Calculations on a Ca interstitial defect (Ca_i) in Si-I (charge 0, spin 1, about C3v symmetry, nucleus: Si with 4 Si at 2.33 to 2.49 Å and 1 Ca at 2.82 Å, 2.82 Å from the atom with the most spin, mean of 3 alike) with r2SCAN on HSE06 geometries (remark: probably depends on the cell's size; rough, as it's sensitive to the k-mesh; the isotropic part lacks core polarization) yield an isotropic ²⁹Si hyperfine coupling a of -1.16 MHz and an axial ²⁹Si hyperfine coupling b (A∥ = a + 2b) of -2.38 MHz.
With DD-PBE0 on HSE06 geometries, we obtain for the complex formed by Ga on the Si site and a C vacancy (GaSi–VC) in 4H-SiC (4H polytype, charge 0, spin 1/2, on the hexagonal site of Si and the quasi-cubic site of C, about Cs symmetry, nucleus: Si with 3 C at 1.87 to 1.91 Å, 3.19 Å from the atom with the most spin, mean of 2 alike) (remark: the isotropic part lacks core polarization) an isotropic ²⁹Si hyperfine coupling a of -89.4 MHz and an axial ²⁹Si hyperfine coupling b (A∥ = a + 2b) of -9.10 MHz.